Calculated properties

[vdW-DF2] NiGa2Se4 (space group I-4): energy of formation = -0.44 eV per atom
[LDA] Cu2HgSnS2Se2 (space group C2): energy of formation = -0.33 eV per atom
[r2SCAN+SOC] ScMg6Y (space group P4/mmm): energy of formation = -0.05 eV per atom
[PET-MAD-S 1.6 (machine-learned potential)] BiTlF6 (space group R-3) (remark: doubtful: it relaxed to a cell whose proportions differ from the given one's by over 8%): energy of formation = -2.27 eV per atom